Computed values

TaC (tantalum monocarbide) [Fm3̄m], interstitial lithium (Liᵢ) diffusion by r²SCAN → Bader charge of Li (in the lowest state) 0.75 e, magnetic moment of Li (in the lowest state) 0.0 μB, relaxation volume (in the lowest state) 8.4 Å³, shortest Li-C distance (in the lowest state) 1.91 Å, shortest Li-Ta distance (in the lowest state) 2.19 Å
cyclo[CH2CH2CH2CH2CH2CH] adsorbed on Mo/N-terminated β-Mo2N(001) by rev-vdW-DF2 → net Bader charge on the adsorbate -0.42 e, work function change on adsorption (one adsorbate per 1.08 nm²) -0.48 eV, highest harmonic wavenumber of the adsorbate 2984 cm-1
monoclinic hafnia [P2₁/c], silicon replacing hafnium, charge state -2, free-carrier scattering neglected, defect concentration 1 × 10²⁰ cm⁻³, directionally averaged by PBEsol (partly with r2SCAN force constants) + T-matrix and Boltzmann transport (remark: the same calculation in r2SCAN missed its lab check on dopants that give free carriers; the defect's scattering is probably a little low; the host's anharmonic force constants fit less well than usual) → lattice thermal conductivity at 300 K (free paths limited by boundaries to 20 nm) 4.63 W/(m K), lattice thermal conductivity at 300 K (free paths limited by boundaries to 100 nm) 6.97 W/(m K), lattice thermal conductivity at 300 K (free paths limited by boundaries to 1000 nm) 9.60 W/(m K)
amorphous InGaZnO_x (In/Ga/Zn molar ratio 1/2/1), O atom (neighbours Ga at 1.83 Å (which has 4 O), Ga at 1.85 Å (4 O), Zn at 1.99 Å (4 O); 3.11 Å from the defect) at an O vacancy (charge +2; the missing O was bonded to 3 Ga; nearest metals Ga at 2.5 Å, Ga at 2.6 Å, Ga at 2.8 Å, Zn at 3.5 Å and Ga at 3.6 Å), spectral broadening 1 eV, measured ZnO peak used as the energy calibration standard by r2SCAN with a full core hole (remark: such values missed their lab check; a learned potential made the glass; includes a lasting rearrangement of the glass) → onset of the O K-edge absorption (where the cross-section reaches 0.25 Mb) 532.41 eV, centroid of the O K-edge absorption (over 528 to 548 eV) 538.61 eV, peak energy of the O K-edge absorption (1st of 4 peaks) 533.7 eV, peak energy of the O K-edge absorption (2nd of 4 peaks) 537.3 eV, peak energy of the O K-edge absorption (3rd of 4 peaks) 540.8 eV, peak energy of the O K-edge absorption (4th of 4 peaks) 543.6 eV
perovskite-phase RbTaO₃, stress-free, space group Amm2, pseudocubic axes a ≤ b ≤ c, single domain at 0 K and fixed strain by GGA-PBEsol (remark: the same calculation in r2SCAN+rVV10 missed its lab check; functionals disagree on whether it's polar; the cell is polar, so this may be a frozen ferroelectric's response; its symmetry isn't settled; one mode may be slightly unstable; the soft mode is very sensitive to the pseudopotentials) → permittivity between fields of ±1 MV/cm (along a) 178, polarization induced by 1 MV/cm (along a) 15.70 μC/cm², energy density stored at 1 MV/cm (along a) 4.07 J/cm³
non-crystalline Si₄O₅N₂, one H2O molecule, at one cell's bottleneck, in a ring of 9 Si, 2 N and 7 O atoms, centred 2.12 Å from the nearest atom of the undisturbed glass, closest contact O to Si 2.03 Å by r2SCAN+rVV10 (remark: a learned potential made the glass; for the intact gas, which may also react with the glass; a lower path may be missing; the top is approximate, as no saddle converged) → length of the hop over the barrier 3.1 Å, largest net move of an atom of the glass in the hop over the barrier 0.2 Å, barrier of that single hop from its shallower side (at coarser settings) 0.35 eV, barrier of that single hop from its deeper side (at coarser settings) 0.41 eV
gas-phase reaction MoOCl4 + Si(OOH)(OSiH3)3 → MoO(OOSi(OSiH3)3)Cl3 + HCl, second reactant: a molecular model of a hydroperoxide; surface modeled: silica by transition-state theory with Eckart tunneling on ωB97M-V//ωB97X-D3(BJ) (remark: not checked against measurements) → log10 of the reaction probability per collision (100 °C, high-pressure limit) -8.7, log10 of the reaction probability per collision (200 °C, high-pressure limit) -8.4, log10 of the reaction probability per collision (300 °C, high-pressure limit) -8.2, log10 of the reaction probability per collision (400 °C, high-pressure limit) -8.1
CHCCH* → CHC* + CH* on Ni/Si-terminated NiSi(111) with 10.4 Si/nm² preadsorbed, simulation cell of 1.16 nm² in the surface plane by RPBE//rev-vdW-DF2 (remark: not checked against measurements; the surface itself rearranges) → reaction energy (each species adsorbed separately) -0.09 eV
RhCl(PF₃) + SiH₂Cl₂ → Rh(SiH₂Cl)Cl₂(PF₃) (gas phase, oxidative addition) by ωB97M-V//ωB97X-D3(BJ) (remark: this method missed its lab check on activation energies) → activation enthalpy at 298 K (from separated reactants, triplet path) 30.0 kJ/mol
single Ag adatom on Si(100)-(2×1):H (1 H per Si dimer atom), adsorbed without reacting with the surface by GGA-PBEsol (remark: the same calculation in r2SCAN+rVV10 missed its lab check) → binding energy against the free atom (positive if bound) 1.51 eV
bare Co(0001) surface, reaction MoCl5 → MoCl4* + Cl* at a full inhibitor layer of acetylacetone (enol) (bound by Hacac → C5H7O2* + ½ H2; 2.7 per nm²), surface cell area 1.47 nm², p = 10 Pa by transition-state theory on r2SCAN+rVV10 (remark: not checked against measurements; a product has no bond to the surface, and might desorb; each molecule is taken to wait as the bound ion; from a constrained structure, not a true saddle; the adsorbed precursor is ionized, so this holds only at about one per cell; the product can fall back, so it assumes a further step that takes 1 s; the top may be a constrained point on the way into the layer; with estimated vibrations) → log10 of the net rate per site in s⁻¹, ignoring competing reactions (250 °C) -3.7, log10 of the net rate per site in s⁻¹, ignoring competing reactions (400 °C) -3.1, log10 of the net rate per site in s⁻¹, ignoring competing reactions (550 °C) -3.7
CH₂C(CH)O/Ru(101̄5) adsorption system by rev-vdW-DF2 (remark: this method missed its lab check) → formation energy (against CH4(g), H2O(g) and H2(g)) 2.04 eV